Within DFT-HSE06, the (110) surface of HfOS (P2$_1$3) (outermost layer S, subsurface HfOS, from the bulk band edges) is found to have a VBM depth below vacuum of 7.2 eV.
The (001) surface of CaAl$_2$O$_4$-II (outermost layer O, subsurface 2 O, from the bulk band edges) was studied in DFT-r2SCAN, where its VBM depth below vacuum equals 7.1 eV.
The (100) surface of double perovskite Ba$_2$CaIrO$_6$ (outermost layer O, subsurface 2 Ba, from the bulk band edges) was studied in DFT-r2SCAN, where its VBM depth below vacuum equals 4.0 eV.
Within r²SCAN+rVV10, the (110) surface of spinel Dy$_2$CdS$_4$ (outermost layer half a plane of Dy, subsurface S, from the bulk band edges) (remark: 4f levels left out) is found to have a VBM depth below vacuum of 5.6 eV.
Within DFT-r2SCAN, the (10$\bar{1}$) surface of calcium bismuth oxide (CaBi$_2$O$_4$) (C2/m) (outermost layer O, subsurface O and Bi, from the bulk band edges) is found to have a VBM depth below vacuum of 6.3 eV.
The (001) surface of Gd3NbO7 (Cmcm) (ending in Gd2O3 over 2 O, from the bulk band edges) was studied in DFT-r2SCAN, where its VBM depth below vacuum equals 4.5 eV.
Within DFT-r2SCAN, the (110) surface of Ca$_2$Ge$_7$O$_{16}$ (P$\bar{4}$b2) (outermost layer 4 O, subsurface 2 Ge, from the bulk band edges) is found to have a VBM depth below vacuum of 8.3 eV.
Within DFT-HSE06, the (101) surface of tantalum vanadium oxide (TaVO$_5$) (Pnma) (outermost layer O, subsurface 2 O and V, from the bulk band edges) is found to have a VBM depth below vacuum of 10.3 eV.
Within DFT-r2SCAN, the (112) surface of AgGaGeO$_4$ (I$\bar{4}$) (outermost layer half a plane of O, subsurface AgGaGe, from the bulk band edges) is found to have a VBM depth below vacuum of 6.5 eV.
The (001) surface of MgFeCrO4 (Imma) (ending in half a plane of Mg over 2 O, from the bulk band edges) was studied in DFT-HSE06, where its VBM depth below vacuum equals 5.8 eV.
The (10-10) surface of LaSiBO5 (P31) (ending in O (out of LaSiO) over O, LaSi and O, from the bulk band edges) was studied in DFT-HSE06, where its VBM depth below vacuum equals 8.4 eV.
Within DFT-r2SCAN, the (001) surface of strontium gallium arsenide (SrGa$_2$As$_2$) (P2/m) (outermost layer Ga, subsurface As and Sr, from the bulk band edges) is found to have a VBM depth below vacuum of 3.4 eV.
Within DFT-r2SCAN, the (011) surface of LiLa$_2$HO$_3$ (Immm) (outermost layer O, subsurface La, from the bulk band edges) is found to have a VBM depth below vacuum of 4.3 eV.
The (001) surface of CsTi2Cl7 (P21/m) (ending in CsCl3 over Ti2Cl, from the bulk band edges) was studied in r²SCAN+U+rVV10, where its VBM depth below vacuum equals 5.9 eV.
The (001) surface of LuRu3O9 (P21/m) (ending in O over 2 Ru, from the bulk band edges) was studied in DFT-r2SCAN, where its VBM depth below vacuum equals 5.5 eV.
Within DFT-HSE06, the (21$\bar{1}$) surface of lutetium yttrium oxide (LuYO$_3$) (C2) (outermost layer 3 O, subsurface 3 O and 3 O, from the bulk band edges) is found to have a VBM depth below vacuum of 6.9 eV.
Within DFT-HSE06, the (001) surface of tetragonal ZrOS (P4/nmm) (ending in S over Zr, from the bulk band edges) is found to have a VBM depth below vacuum of 7.2 eV.
The (14$\bar{5}$0) surface of Bi$_6$TeO$_{12}$ (R$\bar{3}$) (outermost layer 2 Bi (out of Bi$_6$TeO$_4$), subsurface 2 O, 2 O, Bi$_4$TeO$_4$ (out of Bi$_6$TeO$_4$) and 2 O, from the bulk band edges) was studied in DFT-r2SCAN, where its VBM depth below vacuum equals 5.2 eV.
Within r²SCAN+U, the (001) surface of barium cobalt fluoride (BaCoF$_5$) (P2$_1$2$_1$2$_1$) (outermost layer 2 F, subsurface BaF, from the bulk band edges) is found to have a VBM depth below vacuum of 7.3 eV.
The (001) surface of beta-Cu$_2$P$_2$O$_7$ (outermost layer half a plane of Cu, subsurface 2 O, from the bulk band edges) was studied in DFT-HSE06, where its VBM depth below vacuum equals 8.3 eV.
The (100) surface of BaSn(AsO$_4$)$_2$ (C2/m) (outermost layer O, subsurface O, from the bulk band edges) was studied in DFT-r2SCAN, where its VBM depth below vacuum equals 9.0 eV.
The (1$\bar{1}$0) surface of Na$_2$ZrGe$_2$O$_7$ (P$\bar{1}$) (outermost layer O, subsurface O and Na, from the bulk band edges) was studied in DFT-r2SCAN, where its VBM depth below vacuum equals 6.8 eV.
The (0001) surface of CdCl2-type NiI$_2$ (outermost layer I, subsurface Ni, from the bulk band edges) was studied in DFT-HSE06, where its VBM depth below vacuum equals 6.4 eV.
Within DFT-HSE06, the (11$\bar{2}$3) surface of sodium manganese chloride (Na$_2$Mn$_3$Cl$_8$) (R$\bar{3}$m) (outermost layer 0.5 Cl (out of 2 Cl), subsurface half a plane of Mn, 1.5 Cl (out of 2 Cl) and Cl, from the bulk band edges) is found to have a VBM depth below vacuum of 7.6 eV.